First-principles data

GaAsSe(101) (#62); DFT (r2SCAN); surface energy: 0.39 J/m2
BaCd2(AsO4)2(01-15) (#148); DFT (r2SCAN); surface energy: 0.54 J/m2
ZrNb5C6 (C2/m), (131) surface; DFT (r2SCAN); surface energy: 1.59 J/m2
KBa3La4V8O24(211) (#123); DFT (r2SCAN); surface energy: 1.28 J/m2
TlPb2BiSe4 (P4/mmm), (110) surface; r2SCAN+rVV10; surface energy: 0.35 J/m2
ilmenite-type CuVO3(20-25) (#148); DFT (r2SCAN); surface energy: 0.61 J/m2
LiZr2N3(0001) (#164); DFT (r2SCAN); surface energy: 0.79 J/m2
Ni2SbTe(0001) (#187), no spin; DFT (r2SCAN); surface energy: 0.68 J/m2
wurtzite HgSe (P63mc), (11-20) surface; r2SCAN+rVV10; surface energy: 0.27 J/m2
Ti2VAl (Cmcm), (010) surface; DFT (r2SCAN); surface energy: 2.07 J/m2
Zr2Nb4Fe7(01-18) (#166); DFT (r2SCAN); surface energy: 2.49 J/m2
YAgOTe(101) (#129); DFT (r2SCAN); surface energy: 0.74 J/m2